DFT results

WC run on RuNi₂Si₂ (I4/mmm) finished: density of states within about 0.2 eV of the Fermi level = 0.445 states/eV per atom